Relaxed structures from a DFT study of an O vacancy near the interface of orthorhombic HfO2(100) on amorphous SiO2

They can include metastable forms and reference structures, such as a clean host or a free molecule. Learned potentials proposed many of the starting structures, and made any amorphous part.

A periodic cell (Hf50O173Si37, charge +2), relaxed in HSE06:
260
Lattice="11.2608 0 0 0.0512 11.2991 0 0 0 25.829" pbc="T T T"
O 2.951 5.917 0.015
O 9.709 7.903 0.083
O 6.757 1.05 0.18
O 9.317 1.932 0.233
O 5.108 4.439 0.179
O 4.979 7.636 0.159
O 7.271 8.916 0.175
O 11.156 10.091 0.201
O 2.49 10.856 0.189
O 0.429 6.713 0.315
Hf 1.221 4.87 0.782
Hf 3.533 9.143 0.816
Hf 9.105 4.127 0.933
Hf 5.846 2.905 1.012
Hf 2.202 1.534 1.181
Hf 4.536 5.891 1.342
Hf 8.107 7.39 1.305
Hf 6.612 10.628 1.319
Hf 10.243 0.518 1.401
Hf 11.228 8.379 1.429
O 8.554 10.854 1.816
O 10.939 3.935 1.895
O 6.486 6.299 1.886
O 1.893 8.813 1.964
O 7.487 3.387 2.284
O 4.992 10.119 2.416
O 0.588 1.11 2.46
O 2.047 3.16 2.468
O 2.747 5.565 2.452
O 8.786 5.587 2.545
O 4.091 7.767 2.549
O 5.953 1.248 2.602
O 9.566 7.981 2.59
O 2.833 0.313 2.748
O 10.819 10.166 2.74
O 5.054 4.22 2.778
O 7.25 8.876 2.802
O 0.492 6.806 2.939
O 9.585 1.805 3.015
Hf 0.102 2.894 3.614
Hf 6.94 5.148 3.568
Hf 2.339 7.429 3.61
Hf 9.055 9.716 3.73
Hf 4.5 0.567 3.859
Hf 7.756 1.886 3.926
Hf 5.543 8.578 3.91
Hf 3.3 4.159 3.957
Hf 10.108 6.388 4.034
Hf 1.131 10.938 3.961
O 5.733 6.562 4.431
O 7.883 11.175 4.434
O 3.578 2.2 4.542
O 10.255 4.346 4.508
O 1.31 8.963 4.554
O 7.157 3.6 4.947
O 0.463 1.341 4.998
O 2.667 5.893 5.013
O 5.014 10.312 5.031
O 9.466 8.156 5.059
O 1.571 3.62 5.167
O 8.317 5.868 5.17
O 3.85 8.12 5.191
O 10.6 10.438 5.228
O 6.057 1.335 5.314
O 2.596 11.211 5.492
O 9.048 2.095 5.641
O 4.607 4.373 5.647
O 6.93 8.858 5.56
O 0.121 6.621 5.682
Hf 4.489 6.389 6.241
Hf 2.24 1.915 6.252
Hf 8.982 4.126 6.255
Hf 11.261 8.693 6.258
Hf 6.769 10.901 6.286
Hf 10.236 0.727 6.597
Hf 5.72 2.956 6.627
Hf 1.263 5.2 6.622
Hf 8.009 7.465 6.595
Hf 3.554 9.699 6.604
O 10.813 4.027 7.125
O 6.323 6.299 7.087
O 1.838 8.628 7.122
O 8.59 10.855 7.11
O 4.036 1.835 7.193
O 0.784 1.192 7.528
O 7.516 3.491 7.632
O 3.054 5.73 7.606
O 9.805 7.995 7.616
O 5.32 10.261 7.612
O 8.678 5.725 7.789
O 4.191 8.016 7.809
O 10.924 10.256 7.782
O 6.43 1.214 7.92
O 1.912 3.459 7.877
O 0.7 6.304 8.306
O 7.428 8.627 8.266
O 2.994 10.869 8.289
O 9.673 1.821 8.357
O 5.163 4.026 8.372
Hf 4.673 0.697 8.929
Hf 0.133 2.934 8.915
Hf 6.863 5.249 8.879
Hf 2.443 7.448 8.854
Hf 9.136 9.757 8.856
Hf 1.164 10.836 9.125
Hf 10.111 6.448 9.161
Hf 7.836 1.962 9.317
Hf 3.356 4.058 9.343
Hf 5.618 8.719 9.277
O 1.154 8.788 9.616
O 5.632 6.633 9.652
O 10.233 4.383 9.791
O 8.173 11.268 9.892
O 3.466 2.003 9.96
O 0.583 1.28 10.054
O 2.681 5.859 10.206
O 9.508 8.194 10.192
O 5.078 10.485 10.206
O 7.235 3.746 10.343
O 10.612 10.399 10.321
O 8.333 5.996 10.355
O 3.824 8.211 10.488
O 6.106 1.499 10.574
O 1.552 3.58 10.584
O 6.927 8.964 10.909
O 4.596 4.332 11.013
O 11.221 6.59 10.973
O 9.068 2.238 11.094
O 2.202 10.858 11.072
Hf 4.402 6.426 11.412
Hf 0.083 8.684 11.403
Hf 2.122 1.584 11.49
Hf 8.966 4.298 11.459
Hf 6.652 10.966 11.63
Hf 9.911 0.455 11.66
Hf 1.181 5.305 11.834
Hf 8.165 7.579 11.818
Hf 5.848 3.08 12.091
O 6.321 6.373 12.12
O 1.776 8.25 12.247
Hf 3.29 9.516 12.298
O 10.782 4.01 12.488
O 8.387 11.084 12.528
O 0.249 1.521 12.568
O 2.969 5.827 12.788
O 9.851 8.187 12.844
O 3.421 1.005 12.923
O 8.731 5.824 12.934
O 10.928 10.32 12.896
O 5.136 10.381 13.031
O 6.027 1.291 13.082
O 4.572 7.748 13.126
O 1.884 3.285 13.231
O 7.435 3.826 13.163
Si 0.267 2.904 13.39
Si 6.054 7.231 13.541
O 7.234 8.283 13.497
O 4.508 3.436 13.555
Si 4.741 0.527 13.755
O 0.778 5.859 13.753
Si 10.319 9.269 13.99
Si 7.793 5.163 14.109
O 2.704 9.865 14.166
Si 2.26 6.131 14.295
Si 3.143 3.51 14.373
O 6.462 6.017 14.579
O 0.333 8.725 14.794
O 11.044 2.682 14.857
O 2.871 4.894 15.141
O 9.2 9.573 15.106
O 2.545 7.441 15.163
Si 1.892 8.927 15.187
O 4.715 0.659 15.379
O 8.701 4.959 15.421
O 2.869 2.365 15.48
O 0.435 0.292 16.01
Si 11.101 1.772 16.191
Si 4.082 1.797 16.388
O 9.564 7.297 16.41
O 9.551 1.603 16.587
O 5.09 3.062 16.591
Si 9.255 8.884 16.587
Si 9.432 5.713 16.674
O 1.823 9.512 16.713
O 10.834 4.978 17.022
Si 0.597 10.46 17.19
O 0.651 2.63 17.288
O 7.514 2.935 17.448
O 7.824 9.051 17.354
O 10.461 9.633 17.389
Si 6.05 3.445 17.834
O 3.634 1.358 17.899
Si 8.797 2.11 17.912
O 8.626 5.454 18.029
Si 11.149 3.8 18.103
O 6.098 5.021 18.22
O 0.864 11.291 18.564
O 8.348 0.811 18.732
O 9.824 3.075 18.723
Si 7.203 8.787 18.836
Si 7.382 5.69 18.99
O 5.554 2.585 19.114
O 5.592 8.941 19.091
O 0.814 4.313 19.299
O 7.415 7.259 19.263
Si 4.227 1.712 19.392
O 1.621 6.78 19.774
O 7.989 9.766 19.85
Si 8.653 11.215 20.036
O 4.587 0.337 20.138
O 0.814 9.297 20.078
Si 0.49 10.866 20.082
O 7.544 4.95 20.416
Si 1.27 5.338 20.425
O 10.203 11.091 20.388
O 3.302 8.678 20.505
Si 4.914 8.659 20.545
O 3.377 2.497 20.558
Si 1.781 8.152 20.616
O 1.239 0.401 21.231
O 5.118 4.319 21.218
O 2.558 4.821 21.237
O 7.926 0.698 21.254
O 5.373 7.278 21.258
Si 3.677 3.74 21.583
O 0.133 5.561 21.568
O 5.482 9.768 21.589
Si 6.647 4.512 21.675
Si 4.843 11.228 21.692
O 1.22 7.878 22.125
O 7.247 3.127 22.228
Si 7.225 1.536 22.388
O 5.699 0.996 22.511
O 3.467 11.041 22.498
Si 1.936 0.315 22.681
O 6.592 5.644 22.843
Si 0.471 6.585 22.775
Si 5.568 6.895 22.813
O 3.726 3.474 23.22
O 4.128 6.614 23.49
O 2.104 1.646 23.59
O 10.407 6.788 23.671
O 6.229 8.119 23.679
O 1.083 10.67 23.663
O 8.075 1.262 23.753
O 1.613 6.041 23.786
Si 3.027 2.681 24.444
Si 2.862 6.809 24.477
O 2.665 8.329 25.016
Si 5.917 8.655 25.136
Si 7.937 1.849 25.215
Si 10.206 6.403 25.243
Si 1.046 10.91 25.241
O 10.658 4.746 25.443
O 1.969 3.378 25.503
O 7.437 3.366 25.502
O 5.197 10.067 25.548
O 3.923 1.998 25.717
O 0.564 1.102 25.804
O 8.621 5.857 25.78

A periodic cell (Hf50O173Si37, charge +1, net moment 1 μB), relaxed in HSE06:
260
Lattice="11.2608 0 0 0.0512 11.2991 0 0 0 25.829" pbc="T T T"
O 0.671 1.113 0.013
O 2.96 5.997 0.046
O 9.715 7.921 0.094
O 6.728 1.067 0.219
O 5.052 7.589 0.153
O 7.317 8.899 0.173
O 11.201 10.099 0.199
O 9.314 1.925 0.267
O 4.936 4.217 0.334
O 0.436 6.734 0.273
O 2.52 10.769 0.3
Hf 1.207 4.886 0.779
Hf 3.596 9.095 0.831
Hf 9.104 4.156 0.942
Hf 2.412 1.456 1.272
Hf 5.899 2.853 1.259
Hf 4.573 5.846 1.327
Hf 8.132 7.39 1.341
Hf 6.697 10.614 1.31
Hf 10.335 0.538 1.402
Hf 11.262 8.385 1.409
O 8.647 10.806 1.803
O 10.93 3.912 1.894
O 6.521 6.237 1.883
O 1.938 8.68 1.926
O 2.065 3.185 2.449
O 7.575 3.393 2.385
O 5.07 10.141 2.394
O 0.676 1.108 2.489
O 2.861 5.553 2.488
O 8.819 5.611 2.562
O 4.16 7.777 2.565
O 9.635 7.976 2.601
O 6.263 1.151 2.715
O 10.898 10.165 2.743
O 7.297 8.854 2.832
O 2.837 0.131 2.886
O 5.161 4.194 2.908
O 0.544 6.712 2.928
O 9.659 1.753 3.056
Hf 0.161 2.887 3.597
Hf 6.985 5.157 3.62
Hf 2.381 7.4 3.597
Hf 9.129 9.725 3.721
Hf 4.604 0.605 3.77
Hf 5.566 8.6 3.928
Hf 7.856 1.875 3.994
Hf 3.343 4.127 3.967
Hf 10.157 6.376 4.037
Hf 1.165 10.934 4.002
O 10.28 4.327 4.523
O 5.779 6.58 4.463
O 1.32 8.919 4.544
O 7.975 11.151 4.507
O 3.588 2.145 4.552
O 0.47 1.351 5.032
O 7.208 3.605 5.01
O 2.704 5.875 5.031
O 5.004 10.35 5.013
O 9.485 8.149 5.065
O 1.612 3.607 5.179
O 8.362 5.87 5.196
O 3.879 8.12 5.205
O 6.102 1.336 5.339
O 10.621 10.418 5.255
O 6.917 8.86 5.605
O 2.509 11.171 5.631
O 9.09 2.094 5.714
O 4.631 4.355 5.681
O 0.148 6.605 5.701
Hf 4.515 6.384 6.247
Hf 2.262 1.892 6.269
Hf 9.018 4.129 6.277
Hf 11.292 8.676 6.259
Hf 6.796 10.898 6.295
Hf 10.275 0.71 6.618
Hf 5.759 2.946 6.646
Hf 1.299 5.184 6.627
Hf 8.031 7.465 6.597
Hf 3.573 9.698 6.608
O 6.349 6.287 7.104
O 1.865 8.603 7.134
O 4.062 1.824 7.213
O 10.848 4.024 7.151
O 8.607 10.855 7.154
O 0.804 1.192 7.57
O 3.083 5.717 7.626
O 9.826 7.99 7.625
O 5.34 10.257 7.619
O 7.551 3.485 7.672
O 8.701 5.723 7.804
O 4.216 8.004 7.823
O 10.954 10.24 7.798
O 6.455 1.207 7.945
O 1.939 3.449 7.894
O 0.725 6.293 8.32
O 7.451 8.613 8.29
O 3.024 10.843 8.337
O 9.7 1.807 8.396
O 5.19 4.016 8.397
Hf 4.689 0.689 8.939
Hf 0.155 2.926 8.928
Hf 6.884 5.246 8.889
Hf 2.462 7.441 8.857
Hf 9.161 9.749 8.865
Hf 1.185 10.829 9.138
Hf 10.134 6.441 9.165
Hf 7.858 1.961 9.328
Hf 3.377 4.054 9.343
Hf 5.636 8.713 9.277
O 1.172 8.776 9.631
O 5.646 6.627 9.668
O 10.244 4.375 9.804
O 8.206 11.263 9.929
O 3.483 1.997 9.977
O 0.598 1.269 10.078
O 2.696 5.851 10.219
O 9.526 8.182 10.203
O 5.104 10.476 10.216
O 10.632 10.386 10.331
O 7.244 3.742 10.365
O 8.347 5.991 10.364
O 3.839 8.206 10.502
O 6.123 1.492 10.587
O 1.566 3.573 10.596
O 6.944 8.958 10.924
O 4.608 4.328 11.027
O 11.234 6.58 10.986
O 9.075 2.236 11.121
O 2.214 10.849 11.089
Hf 4.413 6.418 11.418
Hf 0.096 8.674 11.41
Hf 2.129 1.581 11.498
Hf 8.976 4.294 11.466
Hf 6.674 10.959 11.636
Hf 9.912 0.445 11.66
Hf 1.195 5.295 11.837
Hf 8.174 7.57 11.819
Hf 5.859 3.072 12.089
O 6.332 6.364 12.13
O 1.788 8.235 12.258
Hf 3.303 9.505 12.29
O 10.79 4.008 12.489
O 0.251 1.51 12.58
O 8.401 11.076 12.554
O 2.98 5.814 12.8
O 9.852 8.179 12.848
O 3.431 1 12.926
O 8.736 5.817 12.944
O 10.933 10.312 12.9
O 5.145 10.371 13.029
O 6.041 1.283 13.088
O 4.58 7.738 13.137
O 1.875 3.279 13.242
O 7.435 3.818 13.177
Si 0.257 2.895 13.393
Si 6.062 7.224 13.547
O 7.244 8.272 13.51
O 4.506 3.423 13.555
Si 4.751 0.517 13.745
O 0.784 5.849 13.759
Si 10.309 9.267 13.989
Si 7.791 5.157 14.112
O 2.706 9.855 14.159
Si 2.265 6.118 14.3
Si 3.141 3.5 14.37
O 6.461 6.01 14.588
O 10.982 2.682 14.847
O 0.321 8.716 14.794
O 2.873 4.88 15.15
O 9.18 9.579 15.096
O 2.541 7.431 15.168
Si 1.886 8.917 15.169
O 4.722 0.645 15.37
O 8.697 4.962 15.427
O 2.847 2.34 15.459
O 0.401 0.291 15.953
Si 11.049 1.759 16.173
Si 4.072 1.784 16.356
O 9.521 7.317 16.409
O 5.052 3.075 16.542
O 9.509 1.55 16.596
Si 9.212 8.904 16.582
Si 9.408 5.732 16.678
O 1.809 9.517 16.689
O 10.807 4.996 17.034
Si 0.574 10.462 17.136
O 0.594 2.626 17.267
O 7.485 2.972 17.363
O 7.785 9.09 17.365
O 10.433 9.649 17.361
Si 6.021 3.474 17.771
O 3.637 1.332 17.859
Si 8.728 2.117 17.884
O 8.596 5.49 18.03
Si 11.098 3.792 18.094
O 6.061 5.051 18.152
O 0.8 0.014 18.492
O 8.195 0.869 18.737
O 9.759 3.075 18.693
Si 7.117 8.826 18.835
Si 7.325 5.719 18.955
O 5.54 2.615 19.053
O 5.51 8.997 19.113
O 7.322 7.289 19.229
Si 4.216 1.74 19.341
O 0.746 4.276 19.311
O 1.504 6.773 19.7
O 0.707 9.255 19.907
O 7.87 9.814 19.865
Si 0.417 10.827 19.971
Si 8.57 11.251 20.016
O 4.605 0.404 20.137
O 10.133 11.077 20.231
O 3.307 2.552 20.423
O 7.488 4.964 20.366
Si 1.222 5.338 20.395
Si 1.667 8.149 20.529
O 3.193 8.674 20.456
Si 4.802 8.706 20.558
O 2.58 4.901 21.121
O 1.144 0.285 21.158
O 5.098 4.28 21.208
O 7.991 0.725 21.306
O 5.313 7.335 21.255
Si 3.618 3.75 21.5
Si 6.622 4.515 21.644
O 0.131 5.542 21.584
Si 4.725 0.039 21.713
O 5.263 9.814 21.652
O 1.083 7.931 22.034
O 7.275 3.158 22.203
Si 7.246 1.572 22.411
O 3.345 0.099 22.512
O 5.732 1.024 22.503
Si 1.783 0.432 22.619
O 6.591 5.671 22.784
Si 0.446 6.618 22.756
Si 5.566 6.92 22.795
O 3.561 3.415 23.092
O 1.603 1.885 23.284
O 4.165 6.585 23.51
O 1.639 6.152 23.733
O 10.386 6.795 23.663
O 6.254 8.131 23.657
O 1.165 10.707 23.702
O 8.055 1.324 23.798
Si 2.649 2.712 24.245
Si 2.891 6.842 24.479
O 2.754 8.377 24.97
Si 5.963 8.636 25.134
Si 10.187 6.427 25.241
Si 7.916 1.885 25.272
O 1.803 3.648 25.268
Si 1.126 10.922 25.284
O 3.436 1.826 25.36
O 10.614 4.781 25.465
O 7.428 3.394 25.604
O 5.246 10.041 25.551
O 8.593 5.893 25.78

A periodic cell (Hf50O173Si37, charge +1, net moment 1 μB), relaxed in HSE06:
260
Lattice="11.2608 0 0 0.0512 11.2991 0 0 0 25.829" pbc="T T T"
O 9.641 7.982 0.01
O 6.703 1.116 0.149
O 2.878 6.02 0.14
O 11.136 10.245 0.051
O 4.935 7.658 0.227
O 9.273 1.932 0.281
O 0.353 6.792 0.317
O 7.231 8.87 0.277
O 4.829 4.146 0.419
O 2.432 10.923 0.37
Hf 9.114 4.131 0.947
Hf 2.319 1.838 0.957
Hf 1.118 4.995 0.961
Hf 3.526 9.278 1.056
Hf 11.236 8.585 1.196
Hf 6.759 10.703 1.24
Hf 5.945 2.861 1.314
Hf 4.606 5.88 1.289
Hf 10.378 0.617 1.443
Hf 8.189 7.376 1.391
O 10.898 3.709 1.845
O 8.691 10.762 1.765
O 6.553 6.171 1.855
O 1.841 8.465 1.905
O 0.891 1.092 2.446
O 2.048 3.345 2.427
O 7.68 3.332 2.408
O 5.322 10.07 2.438
O 3.164 5.565 2.624
O 8.858 5.593 2.563
O 4.136 7.883 2.636
O 9.873 7.912 2.552
O 6.259 1.137 2.672
O 10.948 10.201 2.671
O 0.708 6.133 2.932
O 5.281 4.019 2.99
O 7.474 8.597 2.991
O 3.007 10.79 2.967
O 9.735 1.645 3.107
Hf 0.246 2.841 3.618
Hf 7.034 5.102 3.635
Hf 2.406 7.3 3.618
Hf 4.586 0.46 3.713
Hf 9.207 9.649 3.718
Hf 7.881 1.806 4.01
Hf 3.425 4.063 3.999
Hf 10.258 6.282 4.014
Hf 5.637 8.531 3.963
Hf 1.241 10.84 3.967
O 3.502 1.984 4.418
O 10.297 4.227 4.514
O 5.79 6.489 4.462
O 1.252 8.774 4.496
O 7.993 11.057 4.471
O 0.503 1.279 5.009
O 7.251 3.55 5.031
O 9.524 8.072 5.045
O 5.035 10.289 5.04
O 2.737 5.801 5.095
O 1.668 3.532 5.193
O 8.427 5.8 5.19
O 3.919 8.042 5.237
O 10.649 10.344 5.237
O 6.136 1.276 5.308
O 9.099 2.01 5.723
O 4.649 4.247 5.704
O 0.18 6.522 5.705
O 6.923 8.789 5.668
O 2.488 11.062 5.668
Hf 2.284 1.798 6.262
Hf 9.054 4.064 6.278
Hf 4.541 6.315 6.271
Hf 0.057 8.604 6.255
Hf 6.82 10.841 6.29
Hf 10.309 0.634 6.603
Hf 1.347 5.111 6.643
Hf 8.076 7.392 6.591
Hf 3.614 9.628 6.62
Hf 5.817 2.867 6.656
O 10.886 3.951 7.144
O 6.389 6.202 7.096
O 1.896 8.525 7.123
O 8.637 10.782 7.14
O 4.101 1.731 7.165
O 0.83 1.13 7.566
O 9.858 7.926 7.622
O 5.381 10.194 7.638
O 7.596 3.421 7.689
O 3.13 5.639 7.666
O 8.737 5.659 7.806
O 4.248 7.937 7.835
O 10.985 10.178 7.792
O 6.487 1.147 7.937
O 1.974 3.376 7.897
O 0.757 6.23 8.326
O 7.492 8.53 8.311
O 3.056 10.776 8.348
O 9.731 1.738 8.393
O 5.227 3.935 8.403
Hf 4.716 0.631 8.937
Hf 0.178 2.869 8.924
Hf 6.914 5.188 8.891
Hf 2.487 7.391 8.864
Hf 9.185 9.693 8.862
Hf 1.211 10.776 9.137
Hf 10.164 6.388 9.167
Hf 7.893 1.908 9.331
Hf 3.404 4.011 9.337
Hf 5.673 8.661 9.281
O 1.198 8.726 9.634
O 5.672 6.568 9.665
O 10.268 4.323 9.801
O 8.229 11.209 9.92
O 3.507 1.944 9.96
O 0.619 1.216 10.08
O 2.716 5.806 10.23
O 9.555 8.132 10.206
O 5.129 10.427 10.226
O 10.659 10.336 10.329
O 7.269 3.694 10.377
O 8.375 5.943 10.366
O 3.865 8.158 10.501
O 6.151 1.444 10.585
O 1.594 3.524 10.589
O 6.968 8.915 10.932
O 4.63 4.283 11.026
O 11.258 6.535 10.991
O 9.106 2.192 11.118
O 2.247 10.809 11.091
Hf 4.438 6.374 11.417
Hf 0.119 8.628 11.416
Hf 2.159 1.542 11.49
Hf 9.002 4.253 11.47
Hf 6.698 10.92 11.642
Hf 9.95 0.405 11.655
Hf 1.226 5.25 11.834
Hf 8.2 7.529 11.819
Hf 5.886 3.036 12.088
O 6.355 6.334 12.13
O 1.813 8.202 12.263
Hf 3.333 9.464 12.289
O 10.814 3.972 12.482
O 8.431 11.042 12.546
O 0.283 1.476 12.585
O 3.005 5.786 12.803
O 3.463 0.992 12.923
O 8.757 5.781 12.948
O 9.866 8.154 12.855
O 10.959 10.279 12.899
O 5.163 10.35 13.046
O 6.074 1.254 13.091
O 4.601 7.713 13.13
O 1.897 3.267 13.23
O 7.457 3.787 13.187
Si 0.284 2.865 13.389
Si 6.081 7.198 13.544
O 7.268 8.239 13.513
O 4.533 3.405 13.555
O 0.803 5.827 13.749
Si 4.777 0.504 13.751
Si 10.315 9.249 13.992
Si 7.802 5.134 14.115
O 2.716 9.836 14.151
Si 2.279 6.103 14.296
Si 3.161 3.492 14.358
O 6.464 5.98 14.584
O 11.003 2.679 14.845
O 0.325 8.695 14.8
O 2.889 4.867 15.147
O 9.189 9.592 15.097
O 2.55 7.416 15.164
Si 1.893 8.901 15.16
O 4.75 0.667 15.375
O 2.85 2.332 15.444
O 8.69 4.976 15.447
O 0.391 0.298 15.958
Si 11.039 1.767 16.177
Si 4.087 1.815 16.344
O 9.493 7.346 16.414
O 5.034 3.137 16.512
O 9.488 1.571 16.576
Si 9.2 8.935 16.593
Si 9.391 5.762 16.691
O 1.816 9.513 16.675
O 10.788 5.016 17.029
Si 0.586 10.46 17.126
O 0.565 2.636 17.285
O 7.47 3.065 17.29
O 7.779 9.146 17.389
O 10.439 9.66 17.366
Si 6.012 3.569 17.724
Si 8.675 2.169 17.831
O 3.659 1.387 17.854
Si 11.06 3.812 18.091
O 6.067 5.142 18.128
O 8.601 5.555 18.066
O 0.908 11.293 18.48
O 8.062 0.944 18.668
O 9.71 3.099 18.67
Si 7.081 8.903 18.856
O 5.538 2.736 19.024
Si 7.314 5.798 18.968
O 7.296 7.368 19.25
O 5.471 9.061 19.152
Si 4.232 1.841 19.321
O 0.686 4.319 19.315
O 1.322 6.878 19.676
O 7.816 9.916 19.879
Si 8.45 0.07 19.959
Si 0.361 10.928 19.953
O 4.675 0.527 20.124
O 0.58 9.351 20.057
O 10.076 11.246 20.081
O 3.295 2.651 20.388
O 7.461 5.069 20.395
Si 1.17 5.418 20.358
O 3.107 8.719 20.404
Si 1.577 8.216 20.552
Si 4.713 8.782 20.576
O 2.612 5.065 20.962
O 1.042 0.458 21.12
O 5.081 4.363 21.19
O 7.978 0.877 21.251
O 5.214 7.43 21.32
Si 3.581 3.888 21.428
O 0.166 5.526 21.631
Si 4.698 0.167 21.702
Si 6.585 4.625 21.668
O 5.109 9.906 21.68
O 1.089 7.93 22.076
O 7.232 3.269 22.239
O 3.289 0.381 22.41
Si 7.237 1.676 22.394
O 5.744 1.084 22.521
Si 1.721 0.642 22.553
O 6.499 5.766 22.82
Si 0.452 6.617 22.795
Si 5.475 7.021 22.862
O 3.433 3.644 23.038
O 1.47 2.105 23.198
O 4.09 6.707 23.622
O 10.362 6.771 23.661
O 6.18 8.215 23.733
O 1.208 10.875 23.651
O 8.083 1.418 23.76
O 1.611 6.205 23.831
Si 2.587 2.837 24.156
Si 2.819 6.953 24.617
O 3.395 1.769 25.061
O 2.65 8.476 25.143
Si 7.906 1.941 25.241
Si 10.16 6.445 25.245
Si 5.868 8.682 25.223
Si 1.122 11.063 25.23
O 1.883 3.556 25.501
O 10.664 4.804 25.517
O 7.415 3.442 25.618
O 5.192 10.108 25.617
O 0.588 1.244 25.761
O 8.619 5.886 25.795
